[r2SCAN] a-GaZnO (Ga:Zn = 2:1), Zn atom (neighbours O at 1.94, 2.02 and 2.10 Å; H at 1.63 Å; nearest metal Ga at 2.86 Å; 1.63 Å from the defect) at an O vacancy holding two H (charge +2; as one H on metal and a hydroxyl; the missing O was bonded to 2 Ga and 2 Zn; nearest metals Ga at 1.9 Å, Zn at 1.9 Å, Ga at 2.4 Å, Zn at 2.5 Å and Zn at 3.3 Å) (remark: not checked against measurements; a learned potential made the glass; without the cell's charged background, about 0.2 eV higher per unit of positive charge; with the core hole its sign may differ): Zn 1s binding energy shift without final-state effects, relative to the Zn average in the defect-free film = 0.87 eV, ΔE_B(Zn 1s, initial state) with respect to the same site in the defect-free cell = 0.51 eV
[r2SCAN] a-GaZnO (Ga:Zn = 1:1), Zn atom (bonded to 4 O; 3.41 Å from the defect) at interstitial H (charge +1; as a hydroxyl; nearest metals Ga at 2.4 Å, Ga at 2.5 Å, Zn at 2.8 Å, Zn at 2.8 Å and Ga at 3.0 Å) (remark: not checked against measurements; a learned potential made the glass; without the cell's charged background, about 0.2 eV higher per unit of positive charge; with the core hole its sign may differ): Zn 1s binding energy shift without final-state effects, relative to the Zn average in the defect-free film = 0.19 eV, ΔE_B(Zn 1s, initial state) with respect to the same site in the defect-free cell = 0.15 eV
[r2SCAN] amorphous multicomponent oxide with In, Ga and Zn cations in a mole ratio of 2:1:2, Zn atom (bonded to 4 O; 3.69 Å from the defect) (the lower in shift of 2 such) at an O vacancy (charge 0; the missing O was bonded to 1 In and 3 Zn; nearest metals Zn at 1.5 Å, In at 1.9 Å, Zn at 2.3 Å, Zn at 2.5 Å and Zn at 3.7 Å) (remark: not checked against measurements; a learned potential made the glass; with the core hole its sign may differ): Zn 1s binding energy shift without final-state effects, relative to the Zn average in the defect-free film = -0.26 eV, ΔE_B(Zn 1s, initial state) with respect to the same site in the defect-free cell = -0.16 eV
[r2SCAN] a-GaZnO (Ga:Zn = 1:2), Zn atom (bonded to 3 O; to 4 O without the defect; 3.75 Å from the defect) at an O vacancy holding two H (charge 0; as two H on metals; the missing O was bonded to 1 Ga and 3 Zn; nearest metals Zn at 2.0 Å, Ga at 2.2 Å, Zn at 2.3 Å, Zn at 2.3 Å and Ga at 3.3 Å) (remark: not checked against measurements; a learned potential made the glass; with the core hole its sign may differ): Zn 1s binding energy shift without final-state effects, relative to the Zn average in the defect-free film = 0.36 eV, ΔE_B(Zn 1s, initial state) with respect to the same site in the defect-free cell = 0.34 eV
[r2SCAN] amorphous In-Zn oxide (In:Zn = 2:1), Zn atom (bonded to 4 O; 3.97 Å from the defect) at an O vacancy holding one H (charge +1; as H on metal; the missing O was bonded to 4 In; nearest metals In at 1.9 Å, In at 2.4 Å, In at 2.4 Å, In at 2.8 Å and Zn at 3.5 Å) (remark: not checked against measurements; a learned potential made the glass; without the cell's charged background, about 0.2 eV higher per unit of positive charge; with the core hole its sign may differ): Zn 1s binding energy shift without final-state effects, relative to the Zn average in the defect-free film = -0.50 eV, ΔE_B(Zn 1s, initial state) with respect to the same site in the defect-free cell = -0.04 eV
[r2SCAN] amorphous multicomponent oxide with In, Ga and Zn cations in a mole ratio of 2:1:1, Zn atom (bonded to 5 O; 3.78 Å from the defect) at an O vacancy (charge 0; the missing O was bonded to 2 In, 1 Ga and 1 Zn; nearest metals Ga at 2.2 Å, Zn at 2.2 Å, In at 2.3 Å, In at 2.6 Å and In at 3.0 Å) (remark: not checked against measurements; a learned potential made the glass; includes a lasting rearrangement of the glass; with the core hole its sign may differ): Zn 1s binding energy shift without final-state effects, relative to the Zn average in the defect-free film = 0.42 eV, ΔE_B(Zn 1s, initial state) with respect to the same site in the defect-free cell = 0.45 eV
[r2SCAN] a-InZnO (In:Zn = 1:2), Zn atom (bonded to 4 O; 3.32 Å from the defect) at interstitial H (charge -1; as H on metal; nearest metals In at 1.9 Å, In at 2.0 Å, Zn at 2.8 Å, In at 2.9 Å and Zn at 3.1 Å) (remark: not checked against measurements; a learned potential made the glass; usually not the lowest form at this charge; without the cell's charged background, about 0.2 eV higher per unit of positive charge; with the core hole its sign may differ): Zn 1s binding energy shift without final-state effects, relative to the Zn average in the defect-free film = -0.34 eV, ΔE_B(Zn 1s, initial state) with respect to the same site in the defect-free cell = -0.41 eV
[r2SCAN] amorphous multicomponent oxide with In, Ga and Zn cations in a mole ratio of 2:1:3, Zn atom (bonded to 4 O; 3.70 Å from the defect) at an O vacancy (charge 0; the missing O was bonded to 2 In and 2 Zn; nearest metals In at 1.6 Å, Zn at 1.8 Å, In at 2.3 Å, Zn at 2.5 Å and Zn at 3.4 Å) (remark: not checked against measurements; a learned potential made the glass; with the core hole its sign may differ): Zn 1s binding energy shift without final-state effects, relative to the Zn average in the defect-free film = -0.27 eV, ΔE_B(Zn 1s, initial state) with respect to the same site in the defect-free cell = 0.10 eV
[r2SCAN] amorphous multicomponent oxide with In, Ga and Zn cations in a mole ratio of 1:1:2, Zn atom (bonded to 4 O; to 3 O without the defect; 3.65 Å from the defect) at an O vacancy (charge +2; the missing O was bonded to 4 Zn; nearest metals Zn at 2.2 Å, Zn at 2.5 Å, Zn at 2.6 Å, Ga at 3.3 Å and Ga at 3.6 Å) (remark: not checked against measurements; a learned potential made the glass; without the cell's charged background, about 0.2 eV higher per unit of positive charge; with the core hole its sign may differ): Zn 1s binding energy shift without final-state effects, relative to the Zn average in the defect-free film = 0.42 eV, ΔE_B(Zn 1s, initial state) with respect to the same site in the defect-free cell = -0.14 eV
[r2SCAN] amorphous In-Ga-Zn oxide (In:Ga:Zn = 1:3:6), Zn atom (with a share of the trapped electrons; neighbours O at 1.94, 1.96 and 2.09 Å; nearest metal Ga at 2.43 Å; 4.21 Å from the defect) at interstitial H (charge -1; as a hydroxyl; nearest metals Ga at 2.5 Å, Zn at 2.5 Å, In at 3.0 Å, In at 3.0 Å and Ga at 3.0 Å) (remark: not checked against measurements; a learned potential made the glass; it may ionize in a larger cell; metals trap two of the electrons, and in HSE06 such forms are almost never as stable as charge +1; without the cell's charged background, about 0.2 eV higher per unit of positive charge; with the core hole its sign may differ): Zn 1s binding energy shift without final-state effects, relative to the Zn average in the defect-free film = 0.20 eV, ΔE_B(Zn 1s, initial state) with respect to the same site in the defect-free cell = -0.25 eV
[r2SCAN] InGaZnO4 with an amorphous structure, Zn atom (bonded to 4 O; 2.53 Å from the defect) at interstitial H (charge +1; as a hydroxyl; nearest metals Ga at 2.3 Å, In at 2.5 Å, Zn at 2.5 Å, In at 2.8 Å and In at 3.4 Å) (remark: not checked against measurements; a learned potential made the glass; includes a lasting rearrangement of the glass; without the cell's charged background, about 0.2 eV higher per unit of positive charge; with the core hole its sign may differ): Zn 1s binding energy shift without final-state effects, relative to the Zn average in the defect-free film = -0.14 eV, ΔE_B(Zn 1s, initial state) with respect to the same site in the defect-free cell = -0.04 eV
[r2SCAN] amorphous multicomponent oxide with In, Ga and Zn cations in a mole ratio of 3:1:2, Zn atom (bonded to 4 O; 3.84 Å from the defect) at an O vacancy holding two H (charge 0; as two H on metals; the missing O was bonded to 2 In, 1 Ga and 1 Zn; nearest metals In at 2.0 Å, In at 2.2 Å, Ga at 2.3 Å, Zn at 2.8 Å and Ga at 3.3 Å) (remark: not checked against measurements; a learned potential made the glass; includes a lasting rearrangement of the glass; with the core hole its sign may differ): Zn 1s binding energy shift without final-state effects, relative to the Zn average in the defect-free film = 0.53 eV, ΔE_B(Zn 1s, initial state) with respect to the same site in the defect-free cell = -0.31 eV
[r2SCAN] a-InZnO (In:Zn = 1:3), Zn atom (bonded to 4 O; 2.30 Å from the defect) at interstitial H (charge +1; as a hydroxyl; nearest metals Zn at 2.2 Å, Zn at 2.3 Å, Zn at 2.5 Å, Zn at 2.7 Å and Zn at 2.7 Å) (remark: not checked against measurements; a learned potential made the glass; without the cell's charged background, about 0.2 eV higher per unit of positive charge; with the core hole its sign may differ): Zn 1s binding energy shift without final-state effects, relative to the Zn average in the defect-free film = -0.45 eV, ΔE_B(Zn 1s, initial state) with respect to the same site in the defect-free cell = 0.21 eV
[r2SCAN] a-GaZnO (Ga:Zn = 1:5), Zn atom (bonded to 4 O; 3.96 Å from the defect) at an O vacancy holding two H (charge +2; as one H on metal and a hydroxyl; the missing O was bonded to 1 Ga and 3 Zn; nearest metals Ga at 1.8 Å, Zn at 1.9 Å, Zn at 2.5 Å, Ga at 3.2 Å and Zn at 3.2 Å) (remark: not checked against measurements; a learned potential made the glass; without the cell's charged background, about 0.2 eV higher per unit of positive charge; with the core hole its sign may differ): Zn 1s binding energy shift without final-state effects, relative to the Zn average in the defect-free film = 0.08 eV, ΔE_B(Zn 1s, initial state) with respect to the same site in the defect-free cell = -0.04 eV
[r2SCAN] a-InZnO (In:Zn = 1:5), Zn atom (bonded to 4 O; 3.21 Å from the defect) at interstitial H (charge -1; as H on metal; nearest metals Zn at 1.7 Å, Zn at 1.7 Å, Zn at 2.9 Å, Zn at 3.1 Å and Zn at 3.2 Å) (remark: not checked against measurements; a learned potential made the glass; usually not the lowest form at this charge; without the cell's charged background, about 0.2 eV higher per unit of positive charge; with the core hole its sign may differ): Zn 1s binding energy shift without final-state effects, relative to the Zn average in the defect-free film = 0.01 eV, ΔE_B(Zn 1s, initial state) with respect to the same site in the defect-free cell = 0.07 eV
[r2SCAN] amorphous multicomponent oxide with In, Ga and Zn cations in a mole ratio of 3:2:1, Zn atom (bonded to 4 O and 1 H; to 5 O without the defect; 1.88 Å from the defect) at an O vacancy with one H 3.5 Å away (charge -1; as H on metal; the missing O was bonded to 1 Ga and 3 Zn; the metals nearest to the vacant site are Zn at 1.5 Å, Ga at 1.7 Å, Zn at 2.0 Å, In at 3.3 Å and Ga at 3.5 Å) (remark: not checked against measurements; a learned potential made the glass; metals trap two of the electrons, and in HSE06 such forms are almost never as stable as charge +1; without the cell's charged background, about 0.2 eV higher per unit of positive charge; with the core hole its sign may differ): Zn 1s binding energy shift without final-state effects, relative to the Zn average in the defect-free film = 0.18 eV, ΔE_B(Zn 1s, initial state) with respect to the same site in the defect-free cell = 0.67 eV